formula, symmetry, functional, resistivity at 300 K [μΩ cm]
cubic ReRh3Be16Al4, P-43m, DFT (r2SCAN), 31.4
tetragonal Ni3PdZn4, P4/mmm, DFT (r2SCAN), 5.0
trigonal DyMg2Rh3, P-3m1, DFT (r2SCAN), 6.5
HfNbBi2, P21/m, DFT (r2SCAN), 23.3
hexagonal Nb3SiC3, P63/mmc, DFT (r2SCAN), 53.5
Sc3Hf3Os4Ir2, P4/mmm, DFT (r2SCAN), 3.2
rhombohedral LiHf3AlC4, R3m, DFT (r2SCAN), 60.4
cubic AgAuZn2, Fm-3m, DFT (r2SCAN), 6.5
trigonal Ta3NbV6Ge2, P3m1, DFT (r2SCAN), 108.8
trigonal ScZr4B4C3, P-3m1, DFT (r2SCAN), 14.9
tetragonal YB2C2, P4/mbm, DFT (r2SCAN), 16.9
Mg2AgB2, R-3m, DFT (r2SCAN), 8.3
AcCu2Al3, P6/mmm, DFT (r2SCAN), 14.7
monoclinic Y4ZrRuRhN, C2, DFT (PBEsol), 164.6
orthorhombic Ta2MoCN2, Amm2, DFT (r2SCAN), 30.7
Ca2Cu9Au, P-6m2, DFT (r2SCAN), 7.1
tetragonal HfTiN2, P4/mmm, DFT (r2SCAN), 23.1
trigonal Hf3RuOs2, P-3m1, DFT (PBEsol), 4.3
orthorhombic ScPtBe, Cmcm, DFT (r2SCAN), 23.8
tetragonal Zr2CN, P4/mmm, DFT (r2SCAN), 14.2
monoclinic Hf2TiN2, C2/m, DFT (r2SCAN), 36.4
β1-NiZn, -, DFT (r2SCAN), 3.8
SrB3C3, Pm-3n, DFT (r2SCAN), 49.2
tetragonal DyCuAl3, I4mm, DFT (r2SCAN), 12.2